Simulation summary

HISS run on near-interfacial O atom occupying one C site in a stack of SiO2 on the polar planes of 4H-SiC, interface 1: SiO2 on Si-face 4H-SiC(0001), depth in SiC: 0.5 Å, nearest neighbors of site: 4 Si (remark: one site in one model; its depth differs with its charge; the same calculation in HSE06 missed its lab check) finished: transition level above valence band of 4H-SiC (+2/+1) = 1.76 eV, transition level above valence band of 4H-SiC (+1/0) = 2.41 eV